Simulation summary

Q: What does RPBE on rescaled r²SCAN geometries give for a free-standing 1.43 nm thick (112) film of diplatinum silicide (No. 139) (7-monolayer film, J ∥ [1-10], 300 K) (remark: not checked against measurements)?
A: The ballistic-limit G/W (chemical potential shift Δμ = -0.2 eV) is 7.38 G₀/nm, the ballistic-limit G/W (chemical potential shift Δμ = -0.1 eV) is 7.29 G₀/nm, the ballistic-limit G/W (chemical potential shift Δμ = +0.1 eV) is 7.57 G₀/nm and the ballistic-limit G/W (chemical potential shift Δμ = +0.2 eV) is 7.38 G₀/nm.

Task: estimate the PBE0-D3(BJ)//ωB97X-D3(BJ) result for the product adduct in the gas-phase ligand-exchange reaction of SiHCl3 with Ga(CH3)3 to give SiHCl2CH3 and Ga(CH3)2Cl (S = 0) (remark: not checked against measurements).
Answer: H_rel (298 K, separated reactants as zero) -102.5 kJ/mol

Q: What does rev-vdW-DF2 give for solid C6H17BClN (SMILES CC[N+]([BH2-]Cl)(CC)CC) (molecular crystal, space group P21, 2 formula units per primitive cell)?
A: The B-Cl bond length (avg.) is 1.897 Å, the B-N bond length (avg.) is 1.617 Å, the shortest intermolecular d(B···H) is 2.88 Å, the shortest intermolecular d(H···H) is 2.26 Å and the shortest intermolecular d(C···H) is 2.84 Å.

Q: What does DD-PBE0 on HSE06 geometries give for Al on Si's site next to Hf on Si's site in β-Si3N4 (P63/m) (charge 0, spin 1/2, about Cs symmetry, nucleus: N with 1 Si at 1.72 Å, 1 Al at 1.86 Å and 1 Hf at 2.02 Å, with the most spin)?
A: The isotropic part of the nitrogen-14 hyperfine tensor is 19.5 MHz, the ¹⁴N anisotropic hyperfine constant b (A∥ = a + 2b) is 33.5 MHz, the ¹⁴N nuclear quadrupole coupling constant is 5.06 MHz and the site spin magnetisation (Voronoi-cell integration) is 0.693 electrons.